First-principles data

Formula, Space group, Case, experimental value, Functional, Remark, Result
Fe2Co5, C2/m, (401) surface, -, DFT-r2SCAN, on (401), energy barrier for dissociating gaseous H2 on the surface (r²SCAN) 0 eV
triclinic Ag8Hg3Ge4WTe8S8, #1, -, -, r2SCAN+rVV10, -, magnetization M 0.00 μ_B/atom
tetragonal Ta5Se2(001) surface, #139, -, -, r2SCAN+D4, -, work function 3.84 eV
orthorhombic GdNiRh, #74, -, -, DFT-r2SCAN, -, G-modulus 47 GPa; Young's modulus of elasticity 128 GPa
Ga-I(001) surface, -, -, "Ga (Cmce): work function = 4.35 eV (polycrystal, 273 K, photoemission)", r2SCAN+rVV10, -, work function 4.19 eV
tetragonal HfCuGe(001) surface, #139, -, -, DFT-PBEsol, -, surface formation energy 1.84 J/m2
tetragonal SrAc5Te8, #82, -, -, r2SCAN+rVV10, -, magnetization M 0.00 μ_B/atom
monoclinic Bi2Mn13Ga4Si2O28, #12, -, -, r2SCAN+U, -, calculated minimum vertical gap between the valence and conduction bands 0.59 eV
rhombohedral PbMgF6(10-11) surface, #148, -, -, DFT-r2SCAN, perhaps lowered by a distortion, surface formation energy 0.69 J/m2
tetragonal NiGe, #129, -, -, DFT-r2SCAN, -, calculated density 8.41 g/cm³; signed distance to the hull of all other phases (positive above) 122 meV per atom; cohesive energy Ec 4.41 eV per atom; density of states at the Fermi level 0.29 per eV per atom
tetragonal In2SiTe, #122, -, -, "the study of doping limits (r2SCAN+rVV10, against HSE06's band edges)", -, "Fermi-level limit for hole doping, measured upward from the top of the valence band 0.39 eV; n-type doping limit (E_CBM − EF) -0.10 eV"
Sc4Te4Se, C2/m, (001) surface, -, DFT-r2SCAN, -, work function 4.36 eV